At the r²SCAN+U level, La1 Mn4 O12 Sr3 in P-42m, no. 111 shows a number of electrons in occupied 5d states per La atom of 1.1, an occupied La 5d band centre relative to E_F of -3.45 eV, a number of electrons in occupied 4f states per La atom of 0.2, an occupied La 4f band centre relative to E_F of -2.46 eV, a number of electrons in occupied 3d states per Mn atom of 4.8 and an occupied Mn 3d band centre relative to E_F of -4.51 eV.

At the DFT-r2SCAN level, Bi2InGaO6 in P21/c shows a number of electrons in occupied 6s states per Bi atom of 1.8, an occupied Bi 6s band center relative to the valence band maximum of -8.23 eV, a number of electrons in occupied 6p states per Bi atom of 1.3, an occupied Bi 6p band center relative to the valence band maximum of -3.72 eV, a number of electrons in occupied 5s states per In atom of 0.6 and an occupied In 5s band center relative to the valence band maximum of -5.66 eV.

According to r²SCAN+U, Al1 Ni1 O6 Y2 in P21/c, no. 14 has a number of electrons in occupied 2p states per O atom of 5.0 and an occupied O 2p band center relative to the valence band maximum of -2.54 eV.

According to DFT-r2SCAN, Ca2 Cu1 Ge4 Pd3 in P-4m2, no. 115 has a number of electrons in occupied 4p states per Ge atom of 3.1 and an occupied Ge 4p band centre relative to E_F of -3.17 eV.

According to DFT-r2SCAN, Al2 La1 Ni1 Pt1 in P4/nmm, no. 129 has a number of electrons in occupied 5d states per La atom of 2.2, an occupied La 5d band centre relative to E_F of -2.66 eV, a number of electrons in occupied 4f states per La atom of 0.2, an occupied La 4f band centre relative to E_F of -2.00 eV, a number of electrons in occupied 3d states per Ni atom of 8.9 and an occupied Ni 3d band centre relative to E_F of -1.97 eV.

At the DFT-r2SCAN level, Cr1 P1 Te1 in P213, no. 198 shows a number of electrons in occupied 3d states per Cr atom of 4.8, an occupied Cr 3d band center relative to the valence band maximum of -1.89 eV, a number of electrons in occupied 3p states per P atom of 3.8, an occupied P 3p band center relative to the valence band maximum of -2.67 eV, a number of electrons in occupied 5s states per Te atom of 1.8 and an occupied Te 5s band center relative to the valence band maximum of -11.35 eV.

At the r²SCAN+rVV10 level, Rb4Sr2TiAs4 in Cc shows a number of electrons in occupied 4p states per As atom of 4.6 and an occupied As 4p band center relative to the valence band maximum of -1.07 eV.

At the DFT-r2SCAN level, Al2 Cu2 Sr1 in P4/nmm, no. 129 shows a number of electrons in occupied 3d states per Cu atom of 9.7, an occupied Cu 3d band centre relative to E_F of -3.33 eV, a number of electrons in occupied 3p states per Al atom of 2.6 and an occupied Al 3p band centre relative to E_F of -2.35 eV.

At the DFT-r2SCAN level, Ag5 In5 Mg2 in Pmmm, no. 47 shows a number of electrons in occupied 4d states per Ag atom of 9.8, an occupied Ag 4d band centre relative to E_F of -5.38 eV, a number of electrons in occupied 5s states per In atom of 1.3, an occupied In 5s band centre relative to E_F of -5.93 eV, a number of electrons in occupied 5p states per In atom of 2.6 and an occupied In 5p band centre relative to E_F of -3.26 eV.

According to r²SCAN+rVV10, HfVSe4 in C2/m has a number of electrons in occupied 5d states per Hf atom of 2.8, a number of electrons in occupied 3d states per V atom of 3.7, an occupied V 3d band centre relative to E_F of -2.06 eV, a number of electrons in occupied 4p states per Se atom of 4.4 and an occupied Se 4p band centre relative to E_F of -2.68 eV.

According to DFT-r2SCAN, Ag1 Ge3 La2 Pd4 in P-4m2, no. 115 has a number of electrons in occupied 4d states per Ag atom of 9.8, an occupied Ag 4d band centre relative to E_F of -5.01 eV, a number of electrons in occupied 4s states per Ge atom of 1.4, an occupied Ge 4s band centre relative to E_F of -8.82 eV, a number of electrons in occupied 4p states per Ge atom of 2.9 and an occupied Ge 4p band centre relative to E_F of -2.96 eV.

According to r²SCAN+U, Li2CuO2 (lithium cuprate) in C2/m, no. 12 has a number of electrons in occupied 3d states per Cu atom of 9.2, an occupied Cu 3d band center relative to the valence band maximum of -4.03 eV, a number of electrons in occupied 2p states per O atom of 5.3 and an occupied O 2p band center relative to the valence band maximum of -2.92 eV.

At the DFT-r2SCAN level, Cu1 Ni1 Zn1 in C2/c, no. 15 shows a number of electrons in occupied 3d states per Ni atom of 9.0, an occupied Ni 3d band centre relative to E_F of -1.52 eV, a number of electrons in occupied 3d states per Cu atom of 9.8, an occupied Cu 3d band centre relative to E_F of -3.17 eV, a number of electrons in occupied 3d states per Zn atom of 10 and an occupied Zn 3d band centre relative to E_F of -7.54 eV.

At the DFT-r2SCAN level, La4RuGa in C2/c shows a number of electrons in occupied 5d states per La atom of 2.2, an occupied La 5d band centre relative to E_F of -1.48 eV, a number of electrons in occupied 4f states per La atom of 0.2, an occupied La 4f band centre relative to E_F of -1.29 eV, a number of electrons in occupied 4d states per Ru atom of 7.3 and an occupied Ru 4d band centre relative to E_F of -2.13 eV.

At the DFT-r2SCAN level, As1 Lu1 Se1 in Pnma, no. 62 shows a number of electrons in occupied 5d states per Lu atom of 2.0, a number of electrons in occupied 4f states per Lu atom of 14, an occupied Lu 4f band centre relative to E_F of -5.00 eV, a number of electrons in occupied 4s states per As atom of 1.6, an occupied As 4s band centre relative to E_F of -10.91 eV and a number of electrons in occupied 4p states per As atom of 3.4.

According to DFT-r2SCAN, Co1 Sc4 Se1 in Pnma, no. 62 has a number of electrons in occupied 3d states per Sc atom of 1.9, an occupied Sc 3d band centre relative to E_F of -1.50 eV, a number of electrons in occupied 3d states per Co atom of 8.0, an occupied Co 3d band centre relative to E_F of -1.81 eV, a number of electrons in occupied 4p states per Se atom of 4.7 and an occupied Se 4p band centre relative to E_F of -4.93 eV.

According to DFT-r2SCAN, Au4 Cu1 Ge1 Zn2 in R-3m, no. 166 has a number of electrons in occupied 3d states per Cu atom of 9.8, an occupied Cu 3d band centre relative to E_F of -2.67 eV, a number of electrons in occupied 5d states per Au atom of 9.7, an occupied Au 5d band centre relative to E_F of -5.08 eV, a number of electrons in occupied 3d states per Zn atom of 10 and an occupied Zn 3d band centre relative to E_F of -7.95 eV.

According to r²SCAN+rVV10, Br6 Ga1 In2 Y1 in R3, no. 146 has a number of electrons in occupied 4p states per Ga atom of 0.9, a number of electrons in occupied 4p states per Br atom of 5.4 and an occupied Br 4p band center relative to the valence band maximum of -2.38 eV.

At the DFT-r2SCAN level, alpha-Mn-type Mo5Re24 shows a number of electrons in occupied 4d states per Mo atom of 5.2, an occupied Mo 4d band centre relative to E_F of -2.81 eV, a number of electrons in occupied 5d states per Re atom of 5.9 and an occupied Re 5d band centre relative to E_F of -3.41 eV.

According to DFT-r2SCAN, Au4 Bi1 Ga3 Sr2 in P-4m2, no. 115 has a number of electrons in occupied 6s states per Bi atom of 1.8, an occupied Bi 6s band centre relative to E_F of -11.10 eV, a number of electrons in occupied 6p states per Bi atom of 3.5 and an occupied Bi 6p band centre relative to E_F of -3.31 eV.

According to DFT-r2SCAN, Gd1 O7 Sb1 Sc1 Y1 in Imma, no. 74 has a number of electrons in occupied 2p states per O atom of 5.0 and an occupied O 2p band center relative to the valence band maximum of -2.36 eV.

According to r²SCAN+U+rVV10, Ba1 Br8 Cs1 Fe2 in P1, no. 1 has a number of electrons in occupied 4p states per Br atom of 5.6 and an occupied Br 4p band center relative to the valence band maximum of -2.34 eV.

According to DFT-r2SCAN, Hf1 Sc1 in P-6m2, no. 187 has a number of electrons in occupied 3d states per Sc atom of 1.9, an occupied Sc 3d band centre relative to E_F of -1.01 eV, a number of electrons in occupied 5d states per Hf atom of 3.1 and an occupied Hf 5d band centre relative to E_F of -1.21 eV.

According to DFT-r2SCAN, CaRhSn2 in Cmcm has a number of electrons in occupied 4d states per Rh atom of 8.6, an occupied Rh 4d band centre relative to E_F of -2.49 eV, a number of electrons in occupied 5s states per Sn atom of 1.5, an occupied Sn 5s band centre relative to E_F of -7.70 eV, a number of electrons in occupied 5p states per Sn atom of 2.9 and an occupied Sn 5p band centre relative to E_F of -3.07 eV.